- Ba2SrTeO6 (space group C2/m, no. 12): DFT-HSE06 calculated band gap E_g 5.27 eV
- scheelite-type LiBiF4: DFT-HSE06 calculated band gap E_g 6.27 eV
- Tl2Pb3US6 (space group C2/m, no. 12): DFT-HSE06 calculated band gap E_g 1.80 eV
- Cr3SCl7 (space group P3m1, no. 156): DFT-HSE06 calculated band gap E_g 3.18 eV
- La3BeTiS7 (space group P63, no. 173): DFT-HSE06 calculated band gap E_g 1.63 eV
- Zn2BeCl6 (space group C2/c, no. 15): DFT-HSE06 calculated band gap E_g 6.08 eV
- Rb6O2Se (space group P31m, no. 157): DFT-HSE06 calculated band gap E_g 2.34 eV
- CdCl2·H2O (space group Cmcm, no. 63): DFT-HSE06 calculated band gap E_g 4.51 eV